DFT results

Formula  System  Theory  Remark  Result
P21/c-phase HfO2 with 6.25% of cation sites Gd, 3.12% of cation sites Ti and 1.56% of O sites vacant to compensate charge  zero external stress, random alloy modelled by one Hf29Gd2TiO63 SQS  DFT (LDA)  -  mean static relative permittivity at constant strain 17.6; lowest principal clamped static permittivity ε^S 14.9; intermediate principal component of the static permittivity tensor (clamped) 18.1; largest principal static relative permittivity ε^S 19.9
polar orthorhombic (Pca21) ZrO2  (111) film at 0% biaxial strain  r2SCAN+rVV10  not checked against measurements  mean static relative permittivity at constant strain 25.0; through-thickness static dielectric constant at fixed strain 25.1; ε∞ (mean) 5.06; εaa(0) at fixed strain, a being the long axis 21.4; constant-strain static dielectric constant, b-axis component 26.9; static dielectric constant along the polar c axis at fixed strain 26.7
rutile TiO2 with 1 Hf for Ti in 8 formula units  (001) film at 0% biaxial strain, space group C2/m, the ideal rutile cell's axes a ≤ b, single domain at 0 K and fixed strain  r2SCAN+rVV10 with PBEsol's Born charges and ε∞  this method missed its lab check; undoped rutile TiO2 comes out much too soft  mean static relative permittivity 199; through-thickness static relative permittivity 246; a-axis static dielectric constant 176; εb(0) 176; total (ionic + electronic) dielectric constant in the c direction 246
t-phase (P42/nmc) ZrO2 with Gd and Sc dopants on 3.12% and 3.12% of the cation sites and compensating vacancies on 1.56% of the O sublattice  zero external stress, random alloy modelled by one Zr30GdScO63 SQS  DFT (LDA)  the same calculation in r2SCAN+rVV10 missed its lab check  mean static relative permittivity at constant strain 38.0; lowest principal clamped static permittivity ε^S 21.9; intermediate principal component of the static permittivity tensor (clamped) 43.8; largest principal static relative permittivity ε^S 48.3
tetragonal (P42/nmc) Hf0.5Zr0.5O2 with Dy on 6.25% of the cation sites and compensating vacancies on 1.56% of the O sites  stress-free, one quasi-random Hf15Zr15Dy2O63 cell  r2SCAN+rVV10  this method missed its lab check  mean static relative permittivity at constant strain 46.9; lowest principal clamped static permittivity ε^S 20.7; intermediate principal component of the static permittivity tensor (clamped) 54.3; largest principal static relative permittivity ε^S 65.7
rutile TiO2  (110) film strained 25% of the way to the lattice of RuO2, space group Cmmm, the ideal rutile cell's axes a ≤ b, single domain at 0 K and fixed strain  r2SCAN+rVV10 with PBEsol's Born charges and ε∞  this method missed its lab check; functionals disagree on whether it's polar; its symmetry isn't settled; undoped rutile TiO2 comes out much too soft  mean static relative permittivity 640; through-thickness static relative permittivity 442; a-axis static dielectric constant 370; εb(0) 370; total (ionic + electronic) dielectric constant in the c direction 1190
rutile TiO2 with 4 Te for Ti in 8 formula units  one quasi-random cell, stress-free, space group P1, the ideal rutile cell's axes a ≤ b, single domain at 0 K and fixed strain  DFT (LDA)  the same calculation in r2SCAN+rVV10 missed its lab check; functionals give different forms of the rutile cell; the cell is polar, so this may be a frozen ferroelectric's response; undoped rutile TiO2 comes out much too soft  mean static relative permittivity 43.0; a-axis static dielectric constant 35.0; εb(0) 33.1; total (ionic + electronic) dielectric constant in the c direction 61.1
rutile-type TiO2 with 2 substitutional Nd on the Ti sublattice and 1 vacancy on the O sublattice per 8-formula-unit cell  lowest in energy of the configurations sampled, zero-stress P1 structure, undistorted rutile axes a ≤ b, monodomain at 0 K with strain held fixed  DFT-PBEsol  the same calculation in r2SCAN+rVV10 missed its lab check; the rutile cell is partly reconstructed; undoped rutile TiO2 comes out much too soft  mean static relative permittivity 25.7; a-axis static dielectric constant 23.1; εb(0) 22.2; total (ionic + electronic) dielectric constant in the c direction 31.7
rutile-type TiO2 with 4 substitutional F on the O sublattice and 1 vacancy on the Ti sublattice per 16-formula-unit cell  lowest in energy of the configurations sampled, zero-stress P1 structure, undistorted rutile axes a ≤ b, monodomain at 0 K with strain held fixed  DFT (LDA)  the same calculation in r2SCAN+rVV10 missed its lab check; the cell is polar, so this may be a frozen ferroelectric's response; undoped rutile TiO2 comes out much too soft  mean static relative permittivity 137; a-axis static dielectric constant 113; εb(0) 116; total (ionic + electronic) dielectric constant in the c direction 183
Ge-doped anatase TiO2 (3 Ge replacing Ti per 8 f.u.)  SG P2, 1 SQS cell, unstressed, ideal-anatase axes a ≤ b, 1 domain, 0 K, const. strain  DFT-PBEsol  the same calculation in r2SCAN+rVV10 missed its lab check  mean static relative permittivity 25.8; a-axis static dielectric constant 28.3; εb(0) 28.3; total (ionic + electronic) dielectric constant in the c direction 20.9
Al–Gd co-doped polar o-phase HfO2 (Pca2_1) with Al on 3.12% and Gd on 3.12% of cation sites, compensated by vacancies on 1.56% of O sites  zero external stress, random alloy modelled by one Hf30AlGdO63 SQS  DFT-PBEsol  -  mean static relative permittivity at constant strain 22.5; εaa(0) at fixed strain, a being the long axis 19.5; constant-strain static dielectric constant, b-axis component 24.6; static dielectric constant along the polar c axis at fixed strain 23.4
monoclinic (P21/c) HfO2 with Pr on 6.25% of the cation sites and compensating vacancies on 1.56% of the O sites  stress-free, one quasi-random Hf30Pr2O63 cell  DFT (LDA)  -  mean static relative permittivity at constant strain 17.9; lowest principal clamped static permittivity ε^S 14.8; intermediate principal component of the static permittivity tensor (clamped) 18.6; largest principal static relative permittivity ε^S 20.2
monoclinic (P21/c) Hf0.5Zr0.5O2 with Zn on 9.38% of the cation sites and compensating vacancies on 4.69% of the O sites  stress-free, one quasi-random Zr15Hf14Zn3O61 cell  DFT-PBEsol  -  mean static relative permittivity at constant strain 19.2; lowest principal clamped static permittivity ε^S 16.7; intermediate principal component of the static permittivity tensor (clamped) 20.3; largest principal static relative permittivity ε^S 20.8
Hf0.25Zr0.75O2 with the monoclinic P21/c structure, Gd acceptors on 12.5% of the cation sublattice, O-site vacancies (3.12%) providing charge compensation  zero external stress, random alloy modelled by one Zr21Hf7Gd4O62 SQS  DFT (LDA)  -  mean static relative permittivity at constant strain 18.7; lowest principal clamped static permittivity ε^S 16.1; intermediate principal component of the static permittivity tensor (clamped) 19.3; largest principal static relative permittivity ε^S 20.9
polar orthorhombic Hf0.5Zr0.5O2 doped with 6.25% Sc (cation-site basis) with both compensating (1.56%) and uncompensated (1.56%) vacancies on the O sites  zero external stress, random alloy modelled by one Hf15Zr15Sc2O62 SQS  DFT-r2SCAN  not checked against measurements  mean static relative permittivity at constant strain 23.5; ε∞ (mean) 5.03; εaa(0) at fixed strain, a being the long axis 20.5; constant-strain static dielectric constant, b-axis component 24.8; static dielectric constant along the polar c axis at fixed strain 25.4
Ti-site co-substituted SrTiO3 perovskite (1 Sc + 1 Ta, 8-f.u. cell)  lowest-energy ordering found, stress-free Cm structure, pseudocubic setting with a ≤ b ≤ c, clamped single-domain response at 0 K  DFT (LDA)  the same calculation in r2SCAN+rVV10 missed its lab check; a very soft mode makes the permittivity uncertain along one axis; functionals give different space groups; the cell is polar, so this may be a frozen ferroelectric's response; omits the quantum motion that keeps real SrTiO3 non-polar  mean static relative permittivity 451; a-axis static dielectric constant 101; εb(0) 630; total (ionic + electronic) dielectric constant in the c direction 630
rutile TiO2 with 4 Ti replaced by Sn in a supercell of 8 formula units  1 SQS, zero stress, SG Cm, ideal rutile axes a ≤ b, single domain, 0 K, const. strain  r2SCAN+rVV10 with PBEsol's Born charges and ε∞  this method missed its lab check; the cell is polar, so this may be a frozen ferroelectric's response; undoped rutile TiO2 comes out much too soft  mean static relative permittivity 41.4; a-axis static dielectric constant 40.6; εb(0) 40.6; total (ionic + electronic) dielectric constant in the c direction 43.0
MgO:Be (rock salt, 6 Be_Mg in 16 f.u.)  lowest-energy configuration found, zero stress, space group P1, pseudocubic axes a ≤ b ≤ c, single-domain response at 0 K and constant strain  DFT (LDA)  the same calculation in r2SCAN+rVV10 missed its lab check; the rock-salt cell is probably only metastable; the rock-salt cell is far from its ideal form; r2SCAN+rVV10 misses the rise in permittivity seen in real (Be,Mg)O films  mean static relative permittivity 10.2; a-axis static dielectric constant 7.55; εb(0) 6.72; total (ionic + electronic) dielectric constant in the c direction 16.4
ZrO2 with the monoclinic P21/c structure, Y acceptors on 6.25% of the cation sublattice, O-site vacancies (1.56%) providing charge compensation  Zr30Y2O63 SQS supercell, one configuration, matched to the polar phase's (111) plane at +2% biaxial strain, own lowest-energy orientation  DFT (LDA)  not checked against measurements  mean static relative permittivity at constant strain 20.3; static relative permittivity perpendicular to the film plane, strain held fixed, long axis inclined about 55° and twofold axis about 55° to the normal, the normal within the obtuse monoclinic angle 20.7; ε∞ (mean) 5.36; lowest principal clamped static permittivity ε^S 17.7; intermediate principal component of the static permittivity tensor (clamped) 21.3; largest principal static relative permittivity ε^S 22.0
zinc-doped Hf0.5Zr0.5O2 in the polar Pca2_1 phase, Zn on 6.25% of cation sites with compensating V_O on 3.12% of O sites  zero external stress, random alloy modelled by one Hf15Zr15Zn2O62 SQS  r2SCAN+rVV10  -  mean static relative permittivity at constant strain 23.4; εaa(0) at fixed strain, a being the long axis 20.2; constant-strain static dielectric constant, b-axis component 23.9; static dielectric constant along the polar c axis at fixed strain 26.1
polar orthorhombic (Pca21) Hf0.5Zr0.5O2 with Be on 3.12% of the cation sites and compensating vacancies on 1.56% of the O sites  stress-free, one quasi-random Zr16Hf15BeO63 cell  DFT (LDA)  -  mean static relative permittivity at constant strain 22.5; εaa(0) at fixed strain, a being the long axis 19.6; constant-strain static dielectric constant, b-axis component 24.4; static dielectric constant along the polar c axis at fixed strain 23.6
polar orthorhombic (Pca21) HfO2  (011) film at +3% biaxial strain  DFT (LDA)  not checked against measurements  mean static relative permittivity at constant strain 24.5; through-thickness static dielectric constant at fixed strain 24.1; ε∞ (mean) 5.14; εaa(0) at fixed strain, a being the long axis 21.4; constant-strain static dielectric constant, b-axis component 26.5; static dielectric constant along the polar c axis at fixed strain 25.6
TiO2 in its anatase form  (100) film at -3% biaxial strain, space group Imma, the ideal anatase cell's axes, single domain at 0 K and fixed strain  DFT (LDA)  the same calculation in r2SCAN+rVV10 missed its lab check; its symmetry isn't settled  mean static relative permittivity 51.3; through-thickness static relative permittivity 96.7; a-axis static dielectric constant 96.7; εb(0) 34.4; total (ionic + electronic) dielectric constant in the c direction 22.7
a (001) superlattice of rock-salt SrO and BaO  3 and 1 cation planes in turn, stress-free, space group P4/mmm, pseudocubic axes a ≤ b, single domain at 0 K and fixed strain  r2SCAN+rVV10 with PBEsol's Born charges and ε∞  not checked against measurements; functionals disagree over twofold along one direction  mean static relative permittivity 29.5; cross-plane static dielectric constant κ 40.9; a-axis static dielectric constant 23.8; εb(0) 23.8; total (ionic + electronic) dielectric constant in the c direction 40.9
anatase TiO2 with 2 Sb for Ti and 2 N for O in 8 formula units  lowest arrangement found, stress-free, space group Pmm2, the ideal anatase cell's axes a ≤ b, single domain at 0 K and fixed strain  DFT (LDA)  the same calculation in r2SCAN+rVV10 missed its lab check; functionals disagree over twofold along one direction; functionals disagree on whether it's polar; the cell is polar, so this may be a frozen ferroelectric's response  mean static relative permittivity 43.8; a-axis static dielectric constant 40.7; εb(0) 70.6; total (ionic + electronic) dielectric constant in the c direction 20.2
Y-doped tetragonal (P42/nmc) Hf0.5Zr0.5O2 with Y on 12.5% of cation sites and compensating vacancies on 3.12% of O sites  Hf14Zr14Y4O62 SQS supercell, one configuration, matched to the polar phase's (001) plane at -2% biaxial strain, own lowest-energy orientation  DFT-PBEsol  the same calculation in r2SCAN+rVV10 missed its lab check; the tetragonal cell is distorted, and is tetragonal only on average  mean static relative permittivity at constant strain 32.4; out-of-plane static k value at fixed strain (4-fold axis perpendicular to the film plane) 25.1; lowest principal clamped static permittivity ε^S 25.0; intermediate principal component of the static permittivity tensor (clamped) 34.5; largest principal static relative permittivity ε^S 37.6
anatase cell of 8 TiO2 units in which barium replaces 2 of the titanium atoms and 2 oxygen atoms are missing  most stable of the configurations tested, unstressed P-1 structure, axes as in ideal anatase with a ≤ b, single-domain constant-strain values at 0 K  DFT (LDA)  the same calculation in r2SCAN+rVV10 missed its lab check; the anatase cell is probably only metastable  mean static relative permittivity 15.4; a-axis static dielectric constant 17.1; εb(0) 12.8; total (ionic + electronic) dielectric constant in the c direction 16.3
ZrO2 (Pca2₁) doped with Ge at 6.25% of the cation sublattice  (001) epitaxial film, -2% biaxial strain, alloy modeled by one Zr30Ge2O64 SQS  DFT (LDA)  not checked against measurements  mean static relative permittivity at constant strain 24.2; through-thickness static dielectric constant at fixed strain 28.6; ε∞ (mean) 5.46; εaa(0) at fixed strain, a being the long axis 19.4; constant-strain static dielectric constant, b-axis component 24.8; static dielectric constant along the polar c axis at fixed strain 28.6
strontium-doped ZrO2 in the polar Pca2_1 phase, Sr on 6.25% of cation sites with compensating V_O on 3.12% of O sites  (001) epitaxial film, 0% biaxial strain, alloy modeled by one Zr30Sr2O62 SQS  DFT-r2SCAN  not checked against measurements  mean static relative permittivity at constant strain 26.6; through-thickness static dielectric constant at fixed strain 29.7; ε∞ (mean) 4.90; εaa(0) at fixed strain, a being the long axis 23.2; constant-strain static dielectric constant, b-axis component 26.7; static dielectric constant along the polar c axis at fixed strain 29.7
tetragonal polymorph of HfO2 (P42/nmc) with silicon replacing 6.25% of the host cations  Hf30Si2O64 SQS supercell, one configuration, matched to the polar phase's (001) plane at +1% biaxial strain, own lowest-energy orientation  DFT (LDA)  the same calculation in r2SCAN+rVV10 missed its lab check; the tetragonal cell is distorted, and is tetragonal only on average  mean static relative permittivity at constant strain 25.6; strain-clamped static relative permittivity normal to the film, fourfold axis perpendicular to the film normal 28.7; lowest principal clamped static permittivity ε^S 18.7; intermediate principal component of the static permittivity tensor (clamped) 26.7; largest principal static relative permittivity ε^S 31.5
HfO2 (Pca2₁) doped with Ce at 6.25% of the cation sublattice  (111) epitaxial film, -3% biaxial strain, alloy modeled by one Hf30Ce2O64 SQS  DFT-r2SCAN  not checked against measurements  mean static relative permittivity at constant strain 21.8; through-thickness static dielectric constant at fixed strain 24.0; ε∞ (mean) 4.87; εaa(0) at fixed strain, a being the long axis 19.0; constant-strain static dielectric constant, b-axis component 23.0; static dielectric constant along the polar c axis at fixed strain 23.4
tetragonal polymorph of ZrO2 (P42/nmc) with titanium replacing 6.25% of the host cations  Zr30Ti2O64 SQS supercell, one configuration, matched to the polar phase's (001) plane at -2% biaxial strain, own lowest-energy orientation  DFT (LDA)  the same calculation in r2SCAN+rVV10 missed its lab check  mean static relative permittivity at constant strain 43.4; out-of-plane static k value at fixed strain (4-fold axis perpendicular to the film plane) 20.9; lowest principal clamped static permittivity ε^S 20.8; intermediate principal component of the static permittivity tensor (clamped) 50.2; largest principal static relative permittivity ε^S 59.2